r2SCAN predicts that KNa(O2)2 [P2/c] has a calculated least direct gap of 0.76 eV.
HSE06 gives antiperovskite Sm₃AlC a undoped Seebeck coefficient (300 K) of 3 μV/K, a undoped Seebeck coefficient (600 K) of 20 μV/K and a undoped Seebeck coefficient (900 K) of 25 μV/K.
r2SCAN predicts that Zr₃W/SiO₂ (remark: a learned potential made the glass; the effective work function missed its lab check) has a unrelaxed work of separation of 2.701 J/m².
r²SCAN+rVV10 and r²SCAN gives tetragonal InGaAs₂ [I4̄2d] a hole polaron mass of 0.41 m_e.